Computed values

| Compound | Space group | System | Method | Remark | Result |
|---|---|---|---|---|---|
| Be₄Ga₂Ge₃SiN₁₀ | C2, #5 | (150) facet | r2SCAN | may be polar | specific surface energy 2.43 J m⁻² |
| Fe₄In₂O₉ | R-3c, #167 | - | r2SCAN+U | - | enthalpy of formation -1.74 eV per atom |
| GeSbSe₄ | Imm2, #44 | - | r2SCAN+rVV10 | - | magnetization M 0.00 μ_B/atom |
| PdTiO₂ | P2₁/m, #11 | - | r2SCAN+U | the magnetic order is undecided | saturation magnetisation μ_0M_s 0.05 T; Fermi-level spin polarization magnitude 50 %; energetic preference for ferromagnetism over the lowest-lying alternative ordering 0.0 meV per magnetic atom |
| Ti3WN6 | P63/mcm | - | r2SCAN | - | D_calc 6.26 g/cm^3; crystal binding energy relative to isolated atoms 6.00 eV per atom; Fermi-level density of states 0.199 per eV per atom |
| Li₁₁Nb₁₂O₃₆ | P1, #1 | - | r2SCAN | the magnetic order is undecided | largest atomic magnetic moment 0.75 μ_B; saturation magnetisation μ_0M_s 0.02 T; energetic preference for ferromagnetism over the lowest-lying alternative ordering 0.0 meV per magnetic atom |
| RhZrTe₄ | P-3m1, #164 | - | r2SCAN+rVV10 | - | enthalpy of formation -0.74 eV per atom |
| Ca4TiAs4 | C2/c | - | r2SCAN | - | enthalpy of formation -1.27 eV per atom |
| ZrMnB₄ | Pbam, #55 | - | r2SCAN | - | D_calc 5.86 g/cm^3; E_hull (compound itself excluded from the hull) -1 meV atom⁻¹; crystal binding energy relative to isolated atoms 6.32 eV per atom; Fermi-level density of states 0.25 per eV per atom |
| TiTa₃N₄ | Pm-3m, #221 | - | r2SCAN | - | D_calc 12.95 g/cm^3; E_hull (compound itself excluded from the hull) 265 meV atom⁻¹; crystal binding energy relative to isolated atoms 7.20 eV per atom; Fermi-level density of states 0.42 per eV per atom |
| Ba₆Bi₂O₁₁ | P1, #1 | (-112) facet | r2SCAN | may be polar | specific surface energy 0.75 J m⁻² |
| La2PNSe4 | P21 | - | r2SCAN+rVV10 | - | D_calc 5.62 g/cm^3; E_hull (compound itself excluded from the hull) 104 meV atom⁻¹; crystal binding energy relative to isolated atoms 4.97 eV per atom; Fermi-level density of states 0.12 per eV per atom |
| V2WO8 | Cm | - | r2SCAN | - | volume per atom 13.0 A^3/atom |
| Mg₂TiNbO₅N | P-1, #2 | (01-1) facet | r2SCAN | - | specific surface energy 1.24 J m⁻² |
| YCu2O4 | C2/c | - | r2SCAN | - | max. AM spin splitting 0.14 eV; mean altermagnetic spin-splitting energy ⟨ΔE⟩ 0.037 eV; energy of the lowest non-altermagnetic order relative to the lowest altermagnetic order 2.3 meV per magnetic atom |
| Cu₄O | Pmmm, #47 | - | r2SCAN | - | volume per atom 11.2 A^3/atom |